Simulation summary

CsMoReO7 (Cc), (010) surface | r2SCAN+U+rVV10 | surface energy: 0.21 J/m²
rhombohedral La₂NiGeO₆ (R-3) | DFT-r2SCAN | largest atomic moment: 1.64 μB | magnetisation: 0.00 T | lead of parallel spins over the best other order: -15 meV per magnetic atom
hexagonal SrCuSi (P6₃/mmc) | DFT-r2SCAN | volume: 22.6 Å³ per atom
orthorhombic SbSF (Pna2₁) | DFT-HSE06 | computed band gap: 2.30 eV
tetragonal Ba₃SnS₅ (I4/mcm) | DFT-r2SCAN | net moment: 0.00 μB per atom
monoclinic Tl₁₁AgSr₁₂Br₂₄Cl₁₂ (Cm) | r2SCAN+rVV10 | shear modulus: 9 GPa | Young's modulus: 24 GPa
triclinic La₁₆CuIr₇O₄₈ (P-1) | r2SCANh | density: 6.98 g/cm³ | energy above competing phases: 38 meV/atom
orthorhombic Ag₁₃Cu₄Te₃I₁₅ (Pmm2), (2 1 0) facet | r2SCAN+rVV10 | surface energy: 0.25 J/m²
monoclinic ZnBe₂S₃ (Cc) | DFT-r2SCAN | net moment: 0.00 μB per atom
RbV4O10 (Cmcm) | DFT-r2SCAN | shear modulus: 34 GPa | Young's modulus: 87 GPa
trigonal Ta₂PdC (P-3m1) | DFT-r2SCAN | shear modulus: 84 GPa | Young's modulus: 223 GPa
monoclinic W₂SiO₆ (P2₁/c) | r2SCAN+U | net moment: 0.00 μB per atom
CsWS3 (Immm), neutral W vacancy, W-rich | r2SCAN+rVV10 | defect formation energy: 2.84 eV
orthorhombic TlTa₂S₄ (Pmc2₁) | DFT-r2SCAN | density: 7.26 g/cm³ | energy above competing phases: -11 meV/atom | cohesive energy: 5.42 eV/atom | states at Fermi level: 0.31 per eV per atom
Hf3GeO8 (P-43m) | DFT-r2SCAN | net moment: 0.00 μB per atom
monoclinic Co₂Rh (C2/m), (2 0 1) facet | DFT-r2SCAN | work function: 4.68 eV